Calculated properties

compound; system; functional; remark; result
non-crystalline SiO2 with 4.1 surface OH groups per square nanometer; "reaction O-H* + MoO2Cl2 → O-MoO2Cl* + HCl at a full inhibitor layer of dichlorodimethylsilane (bound by SiMe2Cl2 + H* → SiC2H6Cl* + HCl; 2.8 per nm²), supercell area 1.45 nm², p_gas = 10 Pa"; transition-state theory on rev-vdW-DF2//r2SCAN+rVV10; "not checked against measurements; one patch of a glass that a learned potential made; the slab has a lower form; with estimated vibrations"; "activation energy for reaction out of the adsorbed state from the Arrhenius equation at 400 °C 0.81 eV; decadic logarithm of the rate coefficient in s⁻¹ for reaction out of the adsorbed state at 400 °C 5.7; log k_b (base 10, backward reaction, s⁻¹) at 400 °C 11.5; log10 of the reactive sticking probability at 400 °C -9.0"
amorphous Si3N4 with 4.3 NH2 and 4.3 NH per nm²; reaction N-H* + MoOF4 → N-MoOF3* + HF, 1.16 nm² cell, gas at 10 Pa; transition-state theory on r2SCAN+rVV10; "this method missed its lab check on sticking probabilities; an electron probably moves on adsorption; its edge-sharing tetrahedra may be unusually reactive; one patch of a glass that a learned potential made; the slab has a lower form; with estimated vibrations"; "activation energy for reaction out of the adsorbed state from the Arrhenius equation at 250 °C 0.82 eV; log₁₀ of the Arrhenius prefactor for the surface reaction starting from the adsorbed state, in s⁻¹, at 250 °C 14.1; decadic logarithm of the rate coefficient in s⁻¹ for reaction out of the adsorbed state at 250 °C 6.2"
non-crystalline Al2O3 with 7.2 surface OH groups per square nanometer; "reaction [C6H5S]* + MoCl5 → Cl* + [C6H5S]MoCl4 at a full inhibitor layer of benzenethiol (bound by PhSH + OH* → C6H5S* + H2O; 2.7 per nm²), supercell area 1.11 nm², p_gas = 10 Pa"; transition-state theory on HSE06-D3(BJ)//r2SCAN+rVV10; "not checked against measurements; a higher saddle may lie on the way; a lower path may exist; from a constrained structure, not a true saddle; one patch of a glass that a learned potential made; the slab has a lower form; the top may be a constrained point on the way into the layer; with estimated vibrations"; "activation energy for reaction out of the adsorbed state from the Arrhenius equation at 400 °C 1.07 eV; decadic logarithm of the rate coefficient in s⁻¹ for reaction out of the adsorbed state at 400 °C 7.1; log10 of the reactive sticking probability at 400 °C -0.1"